Simulation summary

HSE03 predicts that tetragonal AgLaSi (I4<sub>1</sub>md) has a density of states within about 0.2 eV of the Fermi level of 0.605 states/eV per atom.
PBEsol+SOC gives trigonal Bi<sub>3</sub>Sb<sub>2</sub>Te (P-3m1) a density of states within about 0.2 eV of the Fermi level of 0.477 states/eV per atom.
HSE06 gives YIn2S3 (P-3m1) a density of states within about 0.2 eV of the Fermi level of 0.344 states/eV per atom, a shear modulus (Hill average) of 19.39 GPa, a Young's modulus (Hill average) of 51.26 GPa, an elastic constant C11 of 78.23 GPa, an elastic constant C12 of 28.88 GPa and an elastic constant C13 of 34.22 GPa.
r²SCAN gives cubic AlLa<sub>3</sub>S (Pm-3m) (at the lattice parameters of La<sub>3</sub>ScS) a density of states within about 0.2 eV of the Fermi level of 0.612 states/eV per atom.
r²SCAN gives tetragonal Ga<sub>3</sub>NiRh<sub>2</sub> (P4/mmm) (at the lattice parameters of IrRh<sub>2</sub>Ga<sub>3</sub>) a density of states within about 0.2 eV of the Fermi level of 0.520 states/eV per atom, a Drude plasma energy (mean over directions) of 4.760 eV, a Drude plasma energy (in the basal plane) of 4.841 eV, a Drude plasma energy (along c) of 4.593 eV, a resistivity times mean free path, ρλ (mean over directions) of 11.81 10⁻¹⁶ Ω m² and a resistivity times mean free path, ρλ (in the basal plane) of 12.21 10⁻¹⁶ Ω m².
MN15-L predicts that Y2Co2Te (P-6m2) has a density of states within about 0.2 eV of the Fermi level of 0.502 states/eV per atom, a spin polarisation near the Fermi level of 35.95 % and a largest spin moment on one atom of 1.786 μB.
HSE06 predicts that tetragonal AuCaCuSi<sub>2</sub> (I-4m2) (at the lattice parameters of CaNiCuSi<sub>2</sub>) has a density of states within about 0.2 eV of the Fermi level of 0.238 states/eV per atom.
LDA gives Au2In (I4/mcm) a density of states within about 0.2 eV of the Fermi level of 0.265 states/eV per atom.
LDA gives orthorhombic Br<sub>2</sub>H<sub>2</sub>Pt (Cmmm) a density of states within about 0.2 eV of the Fermi level of 0.220 states/eV per atom.
TPSS gives TiNbSi2 (Pmc21) a density of states within about 0.2 eV of the Fermi level of 0.554 states/eV per atom.
HSE06+D3(BJ) predicts that monoclinic PtSeTe (C2/m) (+2.25% [010]/[001] shear strain) has a density of states within about 0.2 eV of the Fermi level of 0.269 states/eV per atom, an energy relative to the unstrained cell of 2.392 meV/atom and a shear stress of 1.588 GPa.
AM05 predicts that hexagonal MgYZn<sub>4</sub> (P6/mmm) has a density of states within about 0.2 eV of the Fermi level of 0.428 states/eV per atom.
revTPSS gives rhombohedral CoGeNiSi<sub>3</sub> (R3m) (ε = +1.6% along [0001], all other strain components zero) a density of states within about 0.2 eV of the Fermi level of 0.202 states/eV per atom.
HSE06 gives hexagonal PZn<sub>2</sub>Zr<sub>6</sub> (P-62m) a density of states within about 0.2 eV of the Fermi level of 0.764 states/eV per atom.
r²SCAN+rVV10 gives orthorhombic N<sub>2</sub>NbTa (Pmc2<sub>1</sub>) a density of states within about 0.2 eV of the Fermi level of 0.263 states/eV per atom.
OFR2 gives tetragonal As<sub>2</sub>IrRuSr (I-4m2) (at the lattice parameters of BaRuIrAs<sub>2</sub>) a density of states within about 0.2 eV of the Fermi level of 0.393 states/eV per atom.
LDA predicts that tetragonal Co<sub>2</sub>ReTi<sub>3</sub> (P4/mmm) has a density of states within about 0.2 eV of the Fermi level of 0.733 states/eV per atom.
SCAN+rVV10 gives tetragonal Ag<sub>2</sub>GaSn (P4/mmm) a density of states within about 0.2 eV of the Fermi level of 0.296 states/eV per atom and a mean Fermi velocity of 12.42 10⁵ m/s.
optB86b-vdW predicts that tetragonal AgCu<sub>2</sub>Pt (P4mm) (at the lattice parameters of NiAgCu<sub>2</sub>) has a density of states within about 0.2 eV of the Fermi level of 0.336 states/eV per atom and a mean Fermi velocity of 8.182 10⁵ m/s.
r²SCAN+SOC predicts that V5Pt (C2/m) has a density of states within about 0.2 eV of the Fermi level of 0.696 states/eV per atom.
PBEsol predicts that Ba2RuRhGe2 (P-4m2) (+0.5% uniaxial strain along [100]) has a density of states within about 0.2 eV of the Fermi level of 0.591 states/eV per atom, an energy relative to the unstrained cell of 0.184 meV/atom and a uniaxial stress, positive in tension of 0.482 GPa.
PBEsol gives L21 Ru<sub>2</sub>SiTi a density of states within about 0.2 eV of the Fermi level of 0.034 states/eV per atom, a shear modulus (Hill average) of 142.1 GPa, a Young's modulus (Hill average) of 362.4 GPa, an elastic constant C11 of 492.4 GPa, an elastic constant C12 of 156.1 GPa and an elastic constant C44 of 127.0 GPa.
r²SCAN gives cubic Cu<sub>2</sub>LiSi (Fm-3m) a density of states within about 0.2 eV of the Fermi level of 0.215 states/eV per atom, a mean Fermi velocity of 11.00 10⁵ m/s, a Drude plasma energy (mean over directions) of 7.759 eV and a resistivity times mean free path, ρλ (mean over directions) of 9.149 10⁻¹⁶ Ω m².
HSE06 predicts that orthorhombic IrPrPt (Imma) has a density of states within about 0.2 eV of the Fermi level of 0.526 states/eV per atom, a spin polarisation near the Fermi level of 2.00 % and a largest spin moment on one atom of 2.044 μB.